formula & system & method & remark & ⁶⁷Zn quadrupole coupling C_Q (eQV_zz/h) [MHz] \\
\hline
amorphous InGaZnO4 of low density (5.53 g/cm³) & Zn atom (bonded to 4 O; to 5 O without the defect; 2.41 Å from the defect) at an O vacancy (charge 0; the missing O was bonded to 2 In and 2 Zn; nearest metals In at 1.6 Å, In at 1.9 Å, Zn at 2.4 Å, Zn at 3.1 Å and Ga at 3.6 Å) & LAK on r²SCAN geometries & such values missed their lab check; a learned potential made the glass & -16.8 \\